First-principles data

Y5ScP2As3Sb (No. 8)
functional: PET-OMat-S (machine-learned potential)
bulk modulus K: 73 GPa

Ir3RuO8 (iridium ruthenium oxide) (No. 148)
functional: MACE-MPA-0 (machine-learned potential)
bulk modulus K: 264 GPa

CsRbKCdF5 (No. 44)
functional: r2SCAN
bulk modulus K: 38 GPa

CoNiAl3 (Imm2)
functional: MACE-MPA-0 (machine-learned potential)
bulk modulus K: 124 GPa